Formula  Space group  System  Method  Ambipolar mobility μ_a [cm²/Vs]
Rb2Sn2S3  I213  -  PBEsol, with HSE06's band energies  50
MgHgSi2P4  I-4  carriers: both  PBEsol, with HSE06's band energies  112
K2Ge2O3  I213  carriers: both  PBEsol, with HSE06's band energies  53
zinc-blende germanium carbide  -  carriers: both  PBEsol, with HSE06's band energies  537